Calculated properties

RPBE//r²SCAN+rVV10 predicts that the reaction BH3(g) → BH2* + H* (dissociative adsorption) at two bonded surface atoms (bare Si and bare Si) on otherwise H-covered Si(110) (1.25 nm² cell) (remark: r2SCAN+rVV10 missed its lab check on barriers; a higher saddle may lie on the way; the saddle covers only a later part of the step; the saddle covers only part of the step) has an E_a,rev of 0.33 eV.